GaB4AsSb4 (Cm) (-3.6% biaxial strain in the (001) plane, other dimensions held) was studied in r²SCAN, where its average nearest-neighbour interatomic distance equals 2.194 Å, its shortest bond length from As to its first coordination sphere equals 2.054 Å and its maximum first-shell bond length around arsenic equals 2.139 Å. Within r²SCAN, Y$_3$Zn$_2$Ga (P$\bar{3}$m1) (ε$_{biax}$ = +2.4% in the (0001) plane, all other strains zero) is found to have an average nearest-neighbour interatomic distance of 3.040 Å, a shortest bond length from Y to its first coordination sphere of 3.014 Å and a maximum first-shell bond length around yttrium of 3.630 Å. Mo$_5$Sn (Cmmm) (at the lattice parameters of Ta$_5$Sn) was studied in r²SCAN, where its average nearest-neighbour interatomic distance equals 2.823 Å and its mean first-shell distance ⟨R⟩ for the Mo site equals 3.046 Å. PdGa5 (I4/mcm) (+2.25% shear strain between [110] and [001]) was studied in r²SCAN, where its average nearest-neighbour interatomic distance equals 2.584 Å, its shortest bond length from Pd to its first coordination sphere equals 2.482 Å and its maximum first-shell bond length around palladium equals 2.715 Å.